TiPdAs (space group P-62m, #189) by r2SCAN meta-GGA -> elastic stiffness C11 236 GPa, elastic stiffness C12 116 GPa, elastic stiffness C13 111 GPa, elastic stiffness C33 211 GPa, elastic stiffness C44 72.9 GPa
Ca4Pd3Bi8 (space group P-4m2, #115) by r2SCAN+rVV10 -> cell volume per atom 27.1 Å³ per atom